Within GGA-PBEsol, orthorhombic Ta-Co-Ag compound TaCoAg [Cmcm] is found to have an atomic volume of 14.9 Å^3/atom.
Within rVV10, triclinic C6H14P4O4Te2 [P-1] (-2.4% (001) biaxial strain) is found to have an atomic volume of 13.3 Å^3/atom.
monoclinic ordered NiZr0.5Ti0.5 [C2/m] (pressure: 7.5 GPa) was studied in MACE-MPA-0 (machine-learned potential), where its atomic volume equals 14.6 Å^3/atom.
Within DFT-LDA, orthorhombic ordered Ba0.25Ca0.75O [Cmmm] (pressure: 6 GPa) is found to have an atomic volume of 14.3 Å^3/atom.
Within vdW-DF2, zinc-blende SiGe [F-43m] is found to have an atomic volume of 24.0 Å^3/atom.
monoclinic AlBN2 [C2/m] was studied in rev-vdW-DF2, where its atomic volume equals 10.9 Å^3/atom.
Mg3TeSe2 [Immm] (+1% biaxial strain in the (010) plane) was studied in WC, where its atomic volume equals 23.0 Å^3/atom.
Within MACE-MPA-0 (machine-learned potential), tetragonal manganese boride (Mn3B) [I-42m] is found to have an atomic volume of 9.4 Å^3/atom.
Al4TeSe5 [C2] was studied in MACE-MPA-0 (machine-learned potential), where its atomic volume equals 21.9 Å^3/atom.
Within PET-OMat-S (machine-learned potential), rhombohedral Ga2In5As2Sb5 [R3m] (pressure: 3 GPa) is found to have an atomic volume of 30.7 Å^3/atom.
Ba5SrLa2In8 [I4/mmm] (+2% biaxial strain in the (100) plane) was studied in r2SCAN meta-GGA, where its atomic volume equals 37.2 Å^3/atom.
Within r2SCAN meta-GGA, orthorhombic Zr-Sc-Rh compound Zr2ScRh3 [Immm] is found to have an atomic volume of 17.6 Å^3/atom.